Calculated properties

Q: What does r²SCAN give for Ti2ZrSi in Cmcm, no. 63?
A: The mean Bader charge on zirconium atoms is 0.89 e, the mean Bader charge on titanium atoms is 0.66 e and the mean Bader charge on silicon atoms is -2.21 e.

Task: estimate the r2SCAN+rVV10 result for Cs2SHI in P21/m, no. 11.
Answer: mean Bader charge on cesium atoms 0.81 e, mean Bader charge on hydrogen atoms -0.11 e, mean Bader charge on sulfur atoms -0.72 e and mean Bader charge on iodine atoms -0.78 e

Task: estimate the r²SCAN result for Zr5CuBi3 in P63/mcm.
Answer: mean Bader charge on zirconium atoms 1.12 e, mean Bader charge on copper atoms -1.28 e and mean Bader charge on bismuth atoms -1.44 e

Task: estimate the r²SCAN result for Cr2BaS3 in Cmcm, no. 63.
Answer: mean Bader charge on barium atoms 1.55 e, mean Bader charge on chromium atoms 0.99 e and mean Bader charge on sulfur atoms -1.18 e

Task: estimate the r²SCAN result for Al5Au2Sr in Immm, no. 71.
Answer: mean Bader charge on strontium atoms 1.39 e, mean Bader charge on gold atoms -3.48 e and mean Bader charge on aluminum atoms 1.11 e

Task: estimate the r²SCAN result for NiCaGe in I41md, no. 109.
Answer: mean Bader charge on calcium atoms 1.40 e, mean Bader charge on nickel atoms -0.64 e and mean Bader charge on germanium atoms -0.76 e

Q: What does r²SCAN give for Ga6Y2Ba in P6/mmm, no. 191?
A: The mean Bader charge on barium atoms is 1.16 e, the mean Bader charge on yttrium atoms is 1.67 e and the mean Bader charge on gallium atoms is -0.75 e.

Q: What does r2SCAN+rVV10 give for C12H15N3S2 in Cc, no. 9?
A: The mean Bader charge on carbon atoms is 0.25 e, the mean Bader charge on hydrogen atoms is 0.02 e, the mean Bader charge on nitrogen atoms is -1.30 e and the mean Bader charge on sulfur atoms is 0.33 e.

Task: estimate the r²SCAN result for CaSr3N2Cl2 in Cm, no. 8.
Answer: mean Bader charge on strontium atoms 1.44 e, mean Bader charge on calcium atoms 1.46 e, mean Bader charge on nitrogen atoms -2.02 e and mean Bader charge on chlorine atoms -0.87 e

Task: estimate the r2SCAN+rVV10 result for Ag2GaSnSe4 in I-4.
Answer: mean Bader charge on silver atoms 0.32 e, mean Bader charge on gallium atoms 1.07 e, mean Bader charge on tin atoms 1.05 e and mean Bader charge on selenium atoms -0.69 e

Q: What does r²SCAN give for Sc12MgCo5 in Immm?
A: The mean Bader charge on scandium atoms is 1.13 e, the mean Bader charge on magnesium atoms is -1.44 e and the mean Bader charge on cobalt atoms is -2.20 e.

Q: What does r2SCAN+U give for BaInMoF6 in P-3?
A: The mean Bader charge on barium atoms is 1.75 e, the mean Bader charge on indium atoms is 0.95 e, the mean Bader charge on molybdenum atoms is 2.14 e and the mean Bader charge on fluorine atoms is -0.81 e.